Simulation summary

Sc3Fe8Al in R3m | r²SCAN | energy of the cheapest swap of two unlike atoms 0.58 eV
NbAu in Cmme | r²SCAN | net magnetic moment 0.00 μB/atom
LuBi3O6 in R-3 | r²SCAN | depth of the self-trapped hole's level 1.21 eV | hole self-trapping energy 0.439 eV
La6Ir3Ag in Cm | r²SCAN | density 8.70 g/cm³ | energy above competing phases 72 meV/atom | cohesive energy 5.37 eV/atom | states at Fermi level 0.82 per eV per atom